Simulation summary

Q: What does DFT (r2SCAN) give for a Zn atom (bonded to 4 O; 3.78 Å from the defect) at interstitial H (charge -1; as H on metal; nearest metals Zn at 1.7 Å, Zn at 1.8 Å, Zn at 2.6 Å, Zn at 3.3 Å and Zn at 3.3 Å) in amorphous Ga-Zn-O with Ga:Zn = 1:5 (remark: such values missed their lab check; a learned potential made the glass; usually not the lowest form at this charge)?
A: The ⁶⁷Zn NMR quadrupolar coupling parameter C_Q is 21.7 MHz and the EFG tensor asymmetry is 0.30.

Q: What does rev-vdW-DF2 give for cyclo[CCCHCHCH] adsorbed on Mo(110) precovered with 10.7 O per nm² (in-plane cell area 1.12 nm²) (remark: this method missed its lab check on clean surfaces; the layer has a lower arrangement that the search missed)?
A: The formation energy w.r.t. CH4(g) + H2(g) is 5.06 eV and the weakening of adsorption relative to the clean surface (positive if weaker) is 0.99 eV.

Task: estimate the DFT (r2SCAN) result for a Ga atom (neighbours O at 1.88, 1.88, 1.92, 2.07 and 2.21 Å; nearest metal In at 3.17 Å; 2.52 Å from the defect) at interstitial H (charge 0; as H on metal; nearest metals Zn at 1.7 Å, Ga at 2.5 Å, Ga at 2.8 Å, Ga at 2.9 Å and In at 2.9 Å) in amorphous In-Ga-Zn oxide (In:Ga:Zn = 1:2:1) (remark: a learned potential made the glass; this method's Ga and In couplings were 30 to 70% too small in two measured radicals; the isotropic part lacks core polarization; this form is never the stable one in HSE06).
Answer: isotropic hyperfine coupling a_iso of gallium-69 -25.3 MHz, smallest-magnitude principal value of the ⁶⁹Ga hyperfine tensor -24.8 MHz, ⁶⁹Ga hyperfine tensor eigenvalue of second-largest magnitude -25.2 MHz and principal ⁶⁹Ga HFCC (largest in magnitude) -25.8 MHz

Task: estimate the r2SCAN+rVV10 result for polar orthorhombic (Pca21) HfO2 with Si on 3.12% of the cation sites (σ = 0, Hf31SiO64 SQS (one configuration), homogeneous P reversal through Pbcm, O anions traversing the metal planes) (remark: this method missed its lab check; real films switch at far lower fields).
Answer: intrinsic coercive field from max. dE/dP along the path, forward switching 19.8 MV/cm and intrinsic coercive field from the maximum slope of the switching path, backward 19.7 MV/cm